Simulation summary

1. orthorhombic Cu3Sn(100)/orthorhombic ScAlN2(010) [wurtzite (10-10)] contact: r²SCAN+rVV10 with HSE06 band edges (remark: this method failed a lab check: a barrier's change between two metals on one substrate) Schottky barrier to the conduction band 2.04 eV, Schottky barrier to the valence band 2.16 eV
2. rhombohedral MgAl2Se4(0001)/tetragonal CuInS2(101) heterojunction: r²SCAN+rVV10 with HSE06 band edges ΔEv (MgAl2Se4 relative to CuInS2) 0.456 eV, ΔEc (MgAl2Se4 relative to CuInS2) 1.23 eV
3. bcc Na(110)/hexagonal WC(10-10): r²SCAN+rVV10 work of separation W_sep 1.70 J/m^2, minimum interfacial distance 2.61 Å, work function of Na minus that of WC -2.51 eV
4. fcc Cu(100)/orthorhombic HfSi2(001), fit 4: r²SCAN+rVV10 work of separation W_sep 3.02 J/m^2, minimum interfacial distance 2.22 Å, work function of Cu minus that of HfSi2 0.127 eV
5. CoSi2/InAs(110): r²SCAN with HSE06 band edges (remark: this method failed a lab check: a barrier's change between two contacts on one III–V crystal; this method failed a lab check: a barrier's change between two nitrides or other such compounds on Si or Ge) Schottky barrier to the conduction band -0.410 eV, Schottky barrier to the valence band 0.659 eV
6. single-layer Bi2Se3 contacted by Al(100): r²SCAN+rVV10 unrelaxed work of adhesion 0.491 J/m^2, height of the monolayer above the substrate surface 2.73 Å, contact work function 4.37 eV, vacuum level with the sheet relative to that without it 0.292 eV
7. CaFe2O4-type SrIn2O4(100)/cubic BP(111)B heterojunction, fit 2: r²SCAN+rVV10 with HSE06 band edges ΔEv (SrIn2O4 relative to BP) -3.44 eV, ΔEc (SrIn2O4 relative to BP) -1.90 eV
8. Ni3Si on SiGe(001): r²SCAN with HSE06 band edges Schottky barrier to the conduction band 0.741 eV, Schottky barrier to the valence band 0.293 eV
9. orthorhombic BaH2(001)/cubic Ge(100), fit 3: r²SCAN+rVV10 minimum interfacial distance 1.62 Å, interface dipole Δ -2.20 eV
10. bcc Nb(110)/cubic CeO2(110) contact: r²SCAN+rVV10 with HSE06 band edges (remark: this method failed a lab check: a barrier's change between two metals on one substrate) Schottky barrier to the conduction band 0.686 eV, Schottky barrier to the valence band 2.79 eV
11. spinel Mg2GeO4(110)/cubic GaAs(110) heterojunction: r²SCAN+rVV10 with HSE06 band edges ΔEv (Mg2GeO4 relative to GaAs) -2.97 eV, ΔEc (Mg2GeO4 relative to GaAs) 0.973 eV
12. monoclinic Lu2WO6(001)/rhombohedral InF3(10-14): r²SCAN+rVV10 work of separation W_sep 2.69 J/m^2, minimum interfacial distance 2.03 Å, interface dipole Δ -2.83 eV